We ran HSE06 on an O vacancy with added S near the interface of amorphous HfO2 on amorphous InGa3Zn2O8 (0.2 Å into the amorphous HfO2 from interface 1) (remark: one site in one model; the passivant doesn't stay bonded at the defect) and found that its net spin magnetic moment in charge state +6 is 0.00 Bohr magnetons, its minimum bond length at the S atom (S–O bond), charge state +6 is 1.522 Å and its intrinsic atomic orbital (IAO) partial charge of S in charge state +6 is 1.68 e.
When V_O near the interface of orthorhombic HfO₂ with its (100) face on amorphous SiO₂ (5.8 Å into the orthorhombic HfO2 from interface 1, at a site bonded to 3 Hf) is calculated with HSE06 (remark: one site in one model), the net spin magnetic moment in charge state -1 is 1 Bohr magnetons, the smallest Hf-Hf interatomic distance across the vacant site (charge state -1) is 3.37 Å and the max. Hirshfeld spin per atom (Hf, q = -1) is 0.25 Bohr magnetons.
When a near-interface O vacancy in a-Al₂O₃/β-Ga₂O₃(-201) (6.0 Å into the β-Ga2O3 from interface 1, at a site bonded to 4 Ga) is calculated with HSE06 (remark: one site in one model), the net spin magnetic moment in charge state +1 is 1 Bohr magnetons, the smallest Ga-Ga interatomic distance across the vacant site (charge state +1) is 3.26 Å and the max. Hirshfeld spin per atom (Ga, q = +1) is 0.36 Bohr magnetons.
We ran HSE06 on C on Si's site with added H near the interface of nitrided SiO2 on the polar faces of 4H-SiC (5.8 Å into the 4H-SiC from interface 1, the Si face, (0001), of 4H-SiC against nitrided SiO2) (remark: one site in one model) and found that its net spin magnetic moment in charge state 0 is 1 Bohr magnetons and its max. Hirshfeld spin per atom (C, q = 0) is 0.43 Bohr magnetons.
When a near-interface Si vacancy in SiO₂/Si(111) (0.7 Å into the Si from interface 2, at a site bonded to 1 O + 3 Si) is calculated with HSE06 (remark: one site in one model), the net spin magnetic moment in charge state -1 is 1 Bohr magnetons, the shortest O-Si internuclear distance across the vacancy with the defect in charge state -1 is 1.70 Å and the max. Hirshfeld spin per atom (Si, q = -1) is 0.30 Bohr magnetons.
When N_O near the a-Al₂O₃/a-InGaZn₄O₇ interface (1.0 Å into the amorphous InGaZn4O7 from interface 1, at a site bonded to 1 Al + 2 Ga + 1 Zn) is calculated with HSE06 (remark: one site in one model), the net spin magnetic moment in charge state +2 is 1 Bohr magnetons, the minimum bond length at the N atom (N–O bond), charge state +2 is 1.308 Å, the intrinsic atomic orbital (IAO) partial charge of N in charge state +2 is -0.43 e and the max. Hirshfeld spin per atom (N, q = +2) is 0.60 Bohr magnetons.
When As on Ga's site with added H near the interface of Al2O3 on As-terminated In0.5Ga0.5As(001) (2.3 Å into the In0.5Ga0.5As from interface 1, the upper As-terminated (001) face of In0.5Ga0.5As against Al2O3) is calculated with HSE06 (remark: one site in one model), the net spin magnetic moment in charge state 0 is 1 Bohr magnetons and the max. Hirshfeld spin per atom (As, q = 0) is 0.25 Bohr magnetons.
When a Si vacancy close to the interface of a Si₀.₅Ge₀.₅ epilayer pseudomorphically strained to Si(001) (7.5 Å into the Si from interface 1, at a site bonded to 4 Si) is calculated with HSE06 (remark: one site in one model), the net spin magnetic moment in charge state 0 is 0.00 Bohr magnetons and the smallest Si-Si interatomic distance across the vacant site (charge state 0) is 2.95 Å.